[BEEF-vdW] orthorhombic Cd4Te3Se (Amm2): heat of formation = -0.44 eV/atom
[r²SCAN+D3(BJ)] monoclinic SbAs3S2Se4 (Cm): heat of formation = -0.17 eV/atom
[DFT-PBEsol] trigonal CdHgZn2S4 (cadmium mercury zinc sulfide) (P3m1): heat of formation = -0.59 eV/atom
[r²SCAN+rVV10] cubic ScZr3O (scandium zirconium oxide) (Pm-3m): heat of formation = -1.21 eV/atom
[DFT-r2SCAN] orthorhombic ZrGe2 (zirconium germanide) (Cmcm): heat of formation = -0.63 eV/atom
[r²SCAN+rVV10] monoclinic Ba4Cd2Sb3P (Cm): heat of formation = -1.05 eV/atom
[DFT-HSE06] ZnGeS3 (R-3): heat of formation = -0.41 eV/atom
[DFT (LDA)] tetragonal ZrTaSi (zirconium tantalum silicide) (P4/nmm) (remark: doubtful: it includes the strain energy of another functional's geometry): heat of formation = -0.74 eV/atom
[MS0] InAlBSb3 (P3m1): heat of formation = 0.22 eV/atom
[DFT (LDA)] Zn4S3Te (P-4m2) (remark: doubtful: it includes the strain energy of another functional's geometry): heat of formation = -0.72 eV/atom
[vdW-DF-cx] tetragonal Ti2CuB2 (titanium copper boride) (P4/mbm) (remark: doubtful: it includes the strain energy of another functional's geometry): heat of formation = -0.65 eV/atom
[DFT-HSE06] rhombohedral SrCa2Zn2Ga2 intermetallic (R-3m) (remark: doubtful: it includes the strain energy of another functional's geometry): heat of formation = -0.36 eV/atom
[DFT-r2SCAN] hexagonal NaAgS (sodium silver sulfide) (P6_3/mmc): heat of formation = -0.70 eV/atom
[PET-MAD-S 1.6 (machine-learned potential)] ScAgPb (F-43m): heat of formation = -0.31 eV/atom
[AM05] monoclinic Ga5AlNP5 (Cm) (remark: doubtful: it includes the strain energy of another functional's geometry): heat of formation = -0.35 eV/atom
[r²SCAN-L] monoclinic KRbMgZn2Se4 (Cm): heat of formation = -1.13 eV/atom